Simulation summary

zinc scandium gallium oxide (ZnScGaO4) (R3m)
functional: the Bethe-Salpeter equation (on r2SCAN's bands)
Bethe-Salpeter binding energy Eb of the first singlet exciton: 0.333 eV
lowest bright exciton oscillator strength for optimally polarised light: 1.1 per nm³
total oscillator strength per unit volume of the lowest-energy bright exciton: 0.73 per nm³
offset above S1 of the lowest singlet exciton that is not optically dark: 0.000 meV
E(first bright exciton) − E(S1): 0.000 meV

CsSbS2 (P21/c)
functional: phonons at Γ and the response to a field (r2SCAN+rVV10)
ε_static as supplied to AMSET: 16.6
effective PO phonon energy ħω_PO: 16 meV

rubidium potassium aluminum fluoride (Rb2KAlF6) (Fm-3m)
functional: r2SCAN
magnetic moment per atom: 0.00 μB/atom

Ba2CuGe2O7 (P-421m)
functional: r2SCAN+U
density: 5.03 g/cm3
ΔE vs. competing phases: 19 meV/atom

BaAu2GeSe4 (I222), temperature: 300
functional: HSE06
HSE06 BTE lattice thermal conductivity κL in the best-conducting direction at 300 K: 0.90 W/(m·K)
average isotopically pure lattice thermal conductivity at 300 K (BTE, HSE06): 0.59 W/(m·K)
4-phonon scattering normalised by total scattering for heat-transporting modes at 300 K (phonon Boltzmann equation, HSE06 hybrid DFT): 20.6 %
phonon mean free path at 50% cumulative lattice thermal conductivity at 300 K (BTE, HSE06): 7.0 nm
κph(300 K) along a from HSE06 Boltzmann transport calculations: 0.90 W/(m·K)
κ_lat along the b axis at 300 K from the phonon Boltzmann equation in HSE06: 0.24 W/(m·K)

Cr3Rh7 (Amm2), (051) surface
functional: r2SCAN
specific surface energy: 2.34 J m-2

strontium copper manganese oxide (Sr3CuMnO6) (C2/c)
functional: r2SCAN+U
elastic shear modulus: 64 GPa
Young's modulus: 161 GPa

Ba3SiO5 (I4/mcm)
functional: r2SCAN with independent particles and HSE06's gap, at long wavelengths
long-wavelength birefringence in the independent-particle approximation: 0.009
long-wavelength refractive index (IPA): 1.84

GeSb4Se4 (P-3m1)
functional: Meep, on r2SCAN+D4
wire grid polarizer contrast ratio at 193 nm: 5.9 dB
WGP transmittance at 193 nm: 20 %

Cu2CdSiSeS3 (Cm)
functional: AMSET without the carriers' screening of phonons (r2SCAN's bands fitted to HSE06's, with spin-orbit coupling)
AMSET electron drift mobility at T = 600 K: 93 cm² V⁻¹ s⁻¹
peak n-type thermoelectric power factor S²σ at 600 K from AMSET: 4.9 μW/(cm K²)
thermoelectric power from AMSET for 10¹⁹ electrons/cm³ at 600 K: -200 uV/K
zT_max (n-type, 600 K, assumed κ_lat): 0.25
AMSET electron mobility along the second-best axis at 600 K: 94 cm² V⁻¹ s⁻¹
inverse electron lifetime due to polar phonons in the impurity-free crystal at 600 K: 75.8 per ps

PaZnGa intermetallic (P63/mmc)
functional: r2SCAN, with independent particles
extinction coefficient k of the film at 365 nm: 2.26
refractive index n of the film at 365 nm: 2.44

LaMg4Ag2 (I4/mmm)
functional: r2SCAN
formation energy per atom: -0.10 eV atom⁻¹

calcium ruthenium oxide (Ca4RuO6) (R-3c)
functional: r2SCAN
volume per atom: 12.7 A^3/atom

Lu2(CN2)3 (R-3c), temperature: 300
functional: Boltzmann equation in the hybrid HSE06
orientationally averaged κph at T = 300 K from the BTE with HSE06 force constants: 3.93 W/(m·K)
LTC in the most thermally resistive direction at 300 K from the phonon Boltzmann equation at the HSE06 level: 3.20 W/(m·K)
ratio of κL along the most conductive direction to that along the least conductive at 300 K (Boltzmann transport, HSE06): 1.69
phonon ⟨Γ/ω⟩ at 300 K (HSE06, BTE): 2.47 %
coherence fraction κC/κL at 300 K (HSE06, BTE): 8.03 %

TlSb3S5 (P21/c), (11-1) slab
functional: r2SCAN+rVV10
specific surface energy: 0.26 J m-2

lanthanum iridium silicide (LaIrSi) (P213)
functional: r2SCAN
calculated bandgap energy: 0.00 eV
lab value: band gap = 0 eV (LaIrSi (ZrOS) type, a metal, no gap)